compound, symmetry, method, B0 [GPa]
ScSbO4, P2/c, DFT (r2SCAN), 182
PtTa2Se7, C2/m, r²SCAN+D4, 35
Ta3SiTe6, Pnma, DFT (r2SCAN), 30
SnZnPt, F-43m, DFT (r2SCAN), 122
W2Nb5Ta4, P-1, DFT (r2SCAN), 206
Fe10OF19, Amm2, r²SCAN+U+rVV10, 117
SmGa2, P6/mmm, r²SCAN+rVV10, 83
Ga2Mg3Ba, C2/m, DFT (r2SCAN), 39
NbCoO4, C2/m, DFT (r2SCAN), 195
ZnRh2Gd, P4/mmm, DFT (r2SCAN), 140
Cr7LaBa8F40, P1, r²SCAN+U, 48
Hf5Te4, I4/m, r²SCAN+rVV10, 88